Simulation summary

When trigonal Cd<sub>3</sub>SSe<sub>5</sub>Zn<sub>3</sub> (space group P3m1) is calculated with PET-OMat-S (machine-learned potential), the Voigt–Reuss–Hill shear modulus is 19.03 GPa, the polycrystalline Young's modulus (Hill) is 50.58 GPa, the C<sub>11</sub> is 71.92 GPa, the C<sub>12</sub> is 36.94 GPa, the C<sub>13</sub> is 32.97 GPa and the C<sub>33</sub> is 96.94 GPa. When monoclinic C<sub>6</sub>VZr<sub>5</sub> (space group C2/m) is calculated with SevenNet-0 (machine-learned potential), the Voigt–Reuss–Hill shear modulus is 139.6 GPa, the polycrystalline Young's modulus (Hill) is 353.5 GPa, the Poisson's ratio ν<sub>H</sub> in the Hill approximation is 0.266, the longitudinal wave velocity of the polycrystalline aggregate is 8.301 km/s, the transverse sound velocity v<sub>t</sub> of the polycrystalline aggregate is 4.686 km/s and the Debye temperature (elastic) is 666.8 K. When tetragonal Gd<sub>2</sub>InZn<sub>2</sub> (space group P4/mbm) is calculated with MACE-MPA-0 (machine-learned potential), the Voigt–Reuss–Hill shear modulus is 29.48 GPa, the polycrystalline Young's modulus (Hill) is 75.72 GPa, the C<sub>11</sub> is 94.33 GPa, the C<sub>12</sub> is 28.97 GPa, the C<sub>13</sub> is 48.92 GPa and the C<sub>33</sub> is 84.74 GPa. We ran MACE-MPA-0 (machine-learned potential) on tetragonal AsHfNiSi (space group P4/nmm) and found that its Voigt–Reuss–Hill shear modulus is 69.93 GPa, its polycrystalline Young's modulus (Hill) is 179.1 GPa, its C<sub>11</sub> is 215.7 GPa, its C<sub>12</sub> is 120.5 GPa, its C<sub>13</sub> is 103.9 GPa and its C<sub>33</sub> is 159.3 GPa. When trigonal Hg<sub>5</sub>S<sub>3</sub>Se<sub>3</sub>Zn (space group P3m1) is calculated with PET-OMat-S (machine-learned potential), the Voigt–Reuss–Hill shear modulus is 16.57 GPa, the polycrystalline Young's modulus (Hill) is 44.48 GPa, the C<sub>11</sub> is 68.07 GPa, the C<sub>12</sub> is 37.71 GPa, the C<sub>13</sub> is 32.11 GPa and the C<sub>33</sub> is 84.23 GPa. We ran DFT-PBEsol on NaLi2IrH6 (space group P-3m1) and found that its Voigt–Reuss–Hill shear modulus is 14.45 GPa, its polycrystalline Young's modulus (Hill) is 36.32 GPa, its C<sub>11</sub> is 61.18 GPa, its C<sub>12</sub> is 11.05 GPa and its C<sub>13</sub> is 0.66 GPa. When Ba2EuSb2 (space group P-3m1, #164) is calculated with PET-OMat-S (machine-learned potential), the Voigt–Reuss–Hill shear modulus is 11.26 GPa, the polycrystalline Young's modulus (Hill) is 29.57 GPa, the C<sub>11</sub> is 41.83 GPa, the C<sub>12</sub> is 23.02 GPa, the C<sub>13</sub> is 17.10 GPa and the C<sub>33</sub> is 40.26 GPa. We ran MACE-MPA-0 (machine-learned potential) on orthorhombic Al<sub>6</sub>Pt<sub>5</sub> (space group Immm) and found that its Voigt–Reuss–Hill shear modulus is 46.77 GPa, its polycrystalline Young's modulus (Hill) is 128.3 GPa, its Poisson's ratio ν<sub>H</sub> in the Hill approximation is 0.371, its longitudinal wave velocity of the polycrystalline aggregate is 4.511 km/s, its transverse sound velocity v<sub>t</sub> of the polycrystalline aggregate is 2.041 km/s and its Debye temperature (elastic) is 276.1 K. When rhombohedral AuBa<sub>2</sub>IO<sub>2</sub> (space group R-3m) is calculated with DFT (LDA), the Voigt–Reuss–Hill shear modulus is 14.97 GPa, the polycrystalline Young's modulus (Hill) is 40.93 GPa, the C<sub>11</sub> is 78.64 GPa, the C<sub>12</sub> is 46.49 GPa and the C<sub>13</sub> is 35.36 GPa. When tetragonal MoV<sub>8</sub> (space group I4/mmm) is calculated with MACE-MPA-0 (machine-learned potential), the Voigt–Reuss–Hill shear modulus is 29.43 GPa, the polycrystalline Young's modulus (Hill) is 83.97 GPa, the C<sub>11</sub> is 290.8 GPa, the C<sub>12</sub> is 140.2 GPa, the C<sub>13</sub> is 138.7 GPa and the C<sub>33</sub> is 293.9 GPa. When NbWCo8 (space group P4/m) is calculated with MACE-MPA-0 (machine-learned potential), the Voigt–Reuss–Hill shear modulus is 108.3 GPa, the polycrystalline Young's modulus (Hill) is 279.8 GPa, the C<sub>11</sub> is 352.6 GPa, the C<sub>12</sub> is 154.7 GPa, the C<sub>13</sub> is 174.0 GPa and the C<sub>33</sub> is 306.5 GPa. When cubic Ag<sub>4</sub>HfZn (space group F-43m) is calculated with PET-OMat-S (machine-learned potential), the Voigt–Reuss–Hill shear modulus is 32.77 GPa, the polycrystalline Young's modulus (Hill) is 87.84 GPa, the C<sub>11</sub> is 119.9 GPa, the C<sub>12</sub> is 77.66 GPa, the C<sub>44</sub> is 44.00 GPa and the Poisson's ratio ν<sub>H</sub> in the Hill approximation is 0.340.